clean (0001) surface of ruthenium in comparison with amorphous SiO2 bearing 4.1 OH per square nanometer, initial uptake of bis(2,4-dimethylpentadienyl)ruthenium after the inhibitor acetic acid (100 Pa; a full layer wherever it stays), precursor pressure of 10 Pa by transition-state theory on rev-vdW-DF2//r²SCAN+rVV10 (no better than guessing on published processes) (remark: this method missed its lab check on sticking probabilities; first steps on ideal surfaces, not a film's selectivity; one patch of a glass that a learned potential made; the slab has a lower form; this approach missed its lab check on selectivity; uptake on Ru(0001) is rough; uptake on SiO2 is rough) => log10 of the uptake rate on Ru(0001) over that on SiO2 (150 °C) -38.1